DFT results

Compound; Space group; Method; Remark; Result
Cu2 Ni3; C2/m; DFT-PBEsol; the magnetic order is undecided; "largest atomic moment 0.63 μB; magnetisation 0.00 T; size of the spin polarisation at Fermi level 0.00 %; lead of parallel spins over the best other order -2 meV per magnetic atom"
HfCoH2; Cmcm; DFT-r2SCAN; -; "largest atomic moment 1.19 μB; magnetisation 0.00 T; size of the spin polarisation at Fermi level 0.00 %; lead of parallel spins over the best other order -8 meV per magnetic atom"
titanium(II) chloride; P63/mmc; r2SCAN+D4; -; "largest atomic moment 0.66 μB; magnetisation 0.00 T; lead of parallel spins over the best other order -8 meV per magnetic atom"
Mo15 S19; P63/m; DFT-r2SCAN; the magnetic order is undecided; "largest atomic moment 0.07 μB; magnetisation 0.01 T; size of the spin polarisation at Fermi level 17 %; lead of parallel spins over the best other order 1 meV per magnetic atom"